With DFT (PBEsol), we obtain for the NbOI2-type TiOI2 monolayer (in a form with the cell's two metals shifted opposite ways, on the polar form's lattice) (remark: not checked against measurements; rough, as the gap is nearly or fully closed; the gap closes away from the polar form, so it's sensitive to the k-mesh) a total energy with respect to the polar structure of 5.53 meV per 8-atom cell.